When the Sc4CSn2(001) surface [No. 139] (14.8 Å thin film) is calculated with PET-MAD-S 1.6 (machine-learned potential), the specific surface energy is 0.8 J/m2.
We ran r²SCAN on Ru7Co [No. 187] and found that its volume per atom is 13 Å3/atom.
When the Sb_Bi defect (6-fold site) in Li4Ba3Bi4 [No. 12] (1 out of 12) is calculated with r²SCAN, the substitution energy E_sub is -0.3 eV.
We ran HSEsol on the Rb2AgTaS4(010) surface [No. 70] (6.8 Å thin film) and found that its IP is 5.4 eV.
When Mn3FeB4 [No. 7] is calculated with MACE-MPA-0 (machine-learned potential), the bulk elastic modulus is 238 GPa.
We ran PBEsol+D3(BJ) on the AgHS(110) surface [No. 40] (10.8 Å thin film) and found that its electron affinity (EA) is 3.9 eV.
We ran HSE06 on Ni9Si2Sb [No. 123] (remark: doubtful: the average over energy may be far from the value at the Fermi level itself, and can even change the other way) and found that its density of states N(E) averaged over approximately EF ± 0.4 eV is 0.308 states/eV per atom.
When the Pt_Si^0 defect (3-fold site) in YPtSi2 [No. 11] (supercell size: 32 atoms) is calculated with HSE06, the density of states N(E) averaged over approximately EF ± 0.4 eV is 0.272 states/eV per atom.
We ran r²SCAN on the Al_Hf^0 defect in Hf2Ti2Al3 [No. 65] (supercell size: 28 atoms) and found that its density of states N(E) averaged over approximately EF ± 0.4 eV is 0.593 states/eV per atom.
When Co3PtNi3 [No. 176] is calculated with HSEsol, the density of states N(E) averaged over approximately EF ± 0.4 eV is 0.391 states/eV per atom, the spin polarisation near the Fermi level is -40.59 % and the maximum spin magnetic moment on a single atom is 2.223 Bohr magnetons.
When the (101) surface of NbRh [P4/mmm] (9.1 Å film) is calculated with TM, the E_vac − EF is 4.6 eV.
We ran PBEsol on the Cs2AgIrCl6(110) surface [No. 225] (10.7 Å thin film) (remark: doubtful) and found that its E_vac − EF is 5.3 eV.